ordered Hf0.5Zr0.5O2 in Pc, V_{O}-Ga_{Hf} pair, long-range-ordered alloy
functional: HSE06
magnetic moment (q = +2): 1 Bohr magnetons
magnetic moment (q = +1): 0 Bohr magnetons
magnetic moment (q = -1): 0 Bohr magnetons
magnetic moment (q = -2): 1 Bohr magnetons
magnetic moment (q = -3): 0 Bohr magnetons

4H-SiC in P63mc, Al on Si's site next to Si on C's site
functional: HSE06
remark: Al_Si–Si_C(+4) may not be converged
magnetic moment (q = +4): 1 Bohr magnetons

monoclinic HfO2 in P2_1/c, V_{O}-Si_{Hf} pair
functional: HSE06
magnetic moment (q = +2): 0 Bohr magnetons
magnetic moment (q = 0): 0 Bohr magnetons
magnetic moment (q = -1): 1 Bohr magnetons
magnetic moment (q = -2): 0 Bohr magnetons

GaAs, Sn_{Ga} center
functional: HSE06
magnetic moment (q = +1): 0 Bohr magnetons

zinc-blende Si0.5Ge0.5, F_{i}-Sn_{Ge} pair, long-range-ordered alloy
functional: HSE06
magnetic moment (q = +1): 0 Bohr magnetons
magnetic moment (q = -1): 0 Bohr magnetons

Si, N_{i}-S_{Si} pair
functional: HSE06
magnetic moment (q = +1): 0 Bohr magnetons
magnetic moment (q = 0): 1 Bohr magnetons

zircon-type HfSiO4, V_{Si}-P_{Si} pair
functional: HSE06
remark: P_Si–v_Si(+1) can rearrange into a lower defect; P_Si–v_Si can rearrange into a lower defect
magnetic moment (q = +1): 2 Bohr magnetons

alpha-quartz SiO2 in P3221, Mg on Si's site next to interstitial Cu
functional: HSE06
remark: Mg_Si–Cu_i(+1) can rearrange into a lower defect; Mg_Si–Cu_i can rearrange into a lower defect; another spin is within 0.1 eV
magnetic moment (q = +1): 2 Bohr magnetons